Calculated properties

We ran r2SCAN on ordered Hf$_{1.5}$Zr$_{0.5}$TaN$_3$ in C2 and found that its mean distance from Hf to its 6 nearest neighbours is 2.231 Å and its mean distance from Zr to its 6 nearest neighbours is 2.285 Å.
We ran r2SCAN+D3(BJ) on HfZrTiS2Se4 in Cm and found that its mean distance from Hf to its 6 nearest neighbours is 2.595 Å and its mean distance from Zr to its 6 nearest neighbours is 2.615 Å.
When HfZr2S2Se2Te2 in Cm is calculated with r2SCAN+D3(BJ), the mean distance from Hf to its 6 nearest neighbours is 2.648 Å and the mean distance from Zr to its 6 nearest neighbours is 2.744 Å.
We ran PBEsol on HfPbO$_3$ in Cm and found that its mean distance from Hf to its 6 nearest neighbours is 2.085 Å.
We ran HSE06 on ZrHfPbCaO$_6$ in Cm and found that its mean distance from Hf to its 6 nearest neighbours is 2.086 Å and its mean distance from Zr to its 6 nearest neighbours is 2.095 Å.
We ran PBEsol on W$_4$TaHfC$_4$ in P2/m and found that its mean distance from Hf to its 6 nearest neighbours is 2.248 Å and its mean distance from Ta to its 6 nearest neighbours is 2.222 Å.
We ran r2SCAN on Zr$_2$HfN$_4$ in Cm and found that its mean distance from Hf to its 6 nearest neighbours is 2.214 Å and its mean distance from Zr to its 6 nearest neighbours is 2.231 Å.